Si-for-Al substitution at the Σ5 (310)[001] symmetric tilt grain boundary in RuAl of CsCl type, substitutional at an Al site 3.2 Å from the GB plane, one solute per 0.84 nm²; DFT (r2SCAN) (remark: not checked against measurements); energy of the segregated solute minus that of the solute on a substitutional site in bulk RuAl: 0.29 eV